DFT results

| crystal | symmetry | system | functional | remark | result |
|---|---|---|---|---|---|
| pair of neutral Ar and Br atoms in vacuum | - | lowest electronic state found, head-on collision, by centre-of-mass energy | scalar-relativistic Hartree-Fock | not checked against measurements | distance of closest approach (at 1 eV) 2.472 Å; distance of closest approach (at 3 eV) 2.121 Å; distance of closest approach (at 10 eV) 1.737 Å; distance of closest approach (at 30 eV) 1.379 Å; distance of closest approach (at 100 eV) 1.063 Å; distance of closest approach (at 300 eV) 0.783 Å |
| surface reaction CH₂CHCH₂* → CH₂CHCH* + H* on the Si-terminated IrSi(011) surface (axes b < a < c) | - | - | rev-vdW-DF2 | not checked against measurements | reaction energy (each species adsorbed separately) 0.15 eV |
| 4H-silicon carbide | P6₃mc | Pb_C center, 4H polytype, hexagonal (h) C site, neutral, 1e20 defects/cm³ | HSE06 (partly with r²SCAN force constants) + T-matrix and Boltzmann transport | the same calculation in r2SCAN missed its lab check; from a small supercell, whose images affect the defect strongly | mean phonon-defect scattering rate from the mass change alone (2 THz) 6.0 ns⁻¹; mean phonon-defect scattering rate from the mass change alone (3 THz) 89 ns⁻¹; mean phonon-defect scattering rate from the mass change alone (4 THz) 910 ns⁻¹; mean phonon-defect scattering rate from the mass change alone (6 THz) 120 ns⁻¹; mean phonon-defect scattering rate from the mass change alone (8 THz) 62 ns⁻¹; mean phonon-defect scattering rate from the mass change alone (12 THz) 80 ns⁻¹ |
| dissociation of adsorbed WCl₄ into adsorbed WCl₃ and Cl on W(110) | - | - | harmonic transition-state theory on RPBE//rev-vdW-DF2 | further bonds break past the saddle | log10 of the forward rate constant in s⁻¹ (200 °C) 12.1; log10 of the forward rate constant in s⁻¹ (300 °C) 12.2; log10 of the forward rate constant in s⁻¹ (400 °C) 12.3; log10 of the backward rate constant in s⁻¹ (300 °C, per site at unit coverages) 4.9 |
| α-cristobalite SiO2(101) with 4.9 single silanols per nm² | - | reaction O-SiH3* + O3 → O-SiH2(OOOH)* (oxidant's insertion; following O-H* + SiH3(NiPr2) → O-SiH3* + HNiPr2; the grafted Si is bonded to one O of the surface), 1.63 nm² cell | transition-state theory on HSE06-D3(BJ)//r²SCAN+rVV10 | not checked against measurements; one determinant describes ozone poorly | log10 of the rate constant of crossing the barrier in s⁻¹ (from the adsorbed state, 300 °C) 9.3; log10 of the rate constant of crossing the barrier in s⁻¹ (from the adsorbed state, 400 °C) 9.7 |
| amorphous indium zinc oxide with an atomic In:Zn ratio of 1:3 | - | Zn atom (bonded to 4 O; 3.89 Å from the defect) at an O vacancy (charge 0; the missing O was bonded to 1 In and 3 Zn; nearest metals Zn at 1.7 Å, Zn at 1.9 Å, In at 2.2 Å, Zn at 2.4 Å and Zn at 3.1 Å) | LAK on r²SCAN geometries | such values missed their lab check; a learned potential made the glass; it may ionize in a larger cell; the sign means little, as η is near 1 | quadrupole coupling C_Q of ⁶⁷Zn 16.4 MHz |
| SnO₂ (P42/mnm) doped on the O site at an atomic ratio Cl/(Cl+O) of 2.08% (1.1×10²¹ cm⁻³) | - | periodic array of neutral dopants, at the undoped r2SCAN lattice, site symmetry mm2, no spin-orbit coupling | LAK on r²SCAN geometries | not checked against measurements; another form is close in energy, and other methods may prefer it | Fermi level above the conduction band edge 1.242 eV |
| Rh | Fm-3m | in tension along [111], other stresses relaxed | DFT (r2SCAN) | run without spin, though a magnetic state lies lower at the highest stress; past the first instability in r2SCAN | volume change (at 10% tensile strain) 6.5 %; volume change (at 12.5% tensile strain) 8.2 %; volume change (at 15% tensile strain) 9.9 %; volume change (at 17.5% tensile strain) 11.6 %; volume change (at 20% tensile strain) 13.4 %; volume change (at 22.5% tensile strain) 15.2 % |
| diamond cubic silicon | - | (V_Si + Te_Si) complex, net spin 1 μB at charge +1 and 2 μB at charge 0 | HSE06 + one-dimensional multiphonon theory | the spin is unsure; the carrier changes its orbital on the way; from an extrapolated curve; other routes probably dominate; such values missed their lab check badly, and real capture can be far faster | direct multiphonon capture cross-section at 300 K (electron capture at charge +1) 5e-17 cm²; direct multiphonon capture cross-section at 150 K (electron capture at charge +1) 2.3e-18 cm²; direct multiphonon capture cross-section at 450 K (electron capture at charge +1) 2.2e-16 cm²; direct multiphonon capture coefficient at 300 K (electron capture at charge +1) 1e-09 cm³/s; activation energy of the capture cross-section near 300 K (electron capture at charge +1) 0.11 eV |
| a-In–Ga–Zn–O with cation ratio In:Ga:Zn = 2:1:1 | - | O atom (bonded to 3 In and 1 Ga at 1.96 to 2.19 Å), defect-free, quenched sample 2 | r²SCAN with semicore states | such values missed their lab check; a learned potential made the glass; the sign means little, as η is near 1 | quadrupole coupling C_Q of ¹⁷O 2.31 MHz |
| clean (110) surface of molybdenum | - | reaction CHO2* → H* + CO2 at a full inhibitor layer of HCOOH (bound by HCOOH → CHO2* + ½ H2; 7.2 per nm²), 1.54 nm² cell | transition-state theory on r²SCAN+rVV10 | this method missed its lab check on layers' densities and losses; a higher saddle may lie on the way | log10 of the net rate per site in s⁻¹, ignoring competing reactions (150 °C) -4.9; log10 of the net rate per site in s⁻¹, ignoring competing reactions (250 °C) -0.8; log10 of the net rate per site in s⁻¹, ignoring competing reactions (350 °C) 1.8; log10 of the net rate per site in s⁻¹, ignoring competing reactions (450 °C) 3.6 |
| dissociative electron attachment to gas-phase ZrF₃Cl yielding ZrF₃⁻ + Cl | - | - | ωB97M-V//ωB97X-D3(BJ) | not checked against measurements | thermochemical threshold energy at 0 K 4.08 eV |